DFT results

Ag3RbTe2 [#164] was studied in DFT-LDA (remark: doubtful: it relaxed to a cell whose proportions differ from the given one's by over 8%), where its C13 equals 18.83 GPa, its C33 equals 19.75 GPa, its C44 equals 21.87 GPa, its Poisson's ratio from the Hill-averaged bulk and shear moduli equals 0.266, its polycrystalline longitudinal elastic wave velocity v_l equals 2.554 km/s and its transverse acoustic velocity v_T in polycrystalline form equals 1.442 km/s. Within DFT-LDA, Cd3MgSe4 [#111] (constrained to the MnCd3Se4 lattice) is found to have a calculated E_g of 0.87 eV. Within r2SCAN meta-GGA, chalcopyrite silver aluminum selenide (uniaxial ε_[100] = +2%, ε_⊥ = 0) is found to have a strain energy of 2.362 meV per atom and a σ (uniaxial, tension positive) of 1.521 GPa. Within HISS, SnZr3 [#221] (remark: without LO-TO splitting) is found to have an ω_max(Γ) of 179 cm^-1. Within HSE06 hybrid DFT, AlNaS2 [#166] is found to have a formation energy per atom of -1.07 eV atom⁻¹. Mg2NaCsAs2 [#99] was studied in HSE06 hybrid DFT, where its calculated E_g equals 1.40 eV. Within HSE06 hybrid DFT, Pb4STe3 [#12] (uniaxial ε_[010] = +1.5%, ε_⊥ = 0) is found to have a calculated smallest direct gap of 1.160 eV. Within PBEsol+DMFT, CuPdAsO [#129] is found to have a largest long-lived d-shell local moment in the paramagnetic state of 0.399 μB, a max. d-shell μ_inst of 0.864 μB and a quasiparticle mass enhancement of 1.777. Within r2SCAN meta-GGA, trigonal lithium niobate (+1.2% uniaxial strain parallel to [0001]) is found to have a calculated smallest direct gap of 4.061 eV. Measurements on unstrained LiNbO3 (R3c) find a smallest direct gap of 3.9 eV (single crystal, 298 K, direct transition). Within DFT (PBEsol), BaCaZnMg [F-43m] (remark: doubtful) is found to have a room-temperature resistivity of 60.9 uOhm cm. Within HISS+SOC, AcLaLi4K2As4 [#12] (-0.5% (001) biaxial strain) is found to have a calculated smallest direct gap of 1.595 eV. Cs4Si2As3P [Cm] was studied in r2SCANh, where its cell volume per atom equals 35.3 A^3/atom. W2Zr2C3 [#44] was studied in r2SCAN+D3(BJ)-ATM+SOC, where its mean density of states in a window of roughly ±0.2 eV centred on E_F equals 0.421 states/eV per atom. Be2CaPAs [#107] was studied in PET-OMAD-S (machine-learned potential), where its cell volume per atom equals 16.1 A^3/atom. SnIn4Sb [#99] was studied in DFT-LDA, where its formation energy per atom equals 0.03 eV atom⁻¹. InAlSi2S6 [#8] (+1.2% uniaxial strain parallel to [100]) was studied in HSE06+D3(BJ) (remark: without LO-TO splitting), where its ω_max(Γ) equals 600 cm^-1.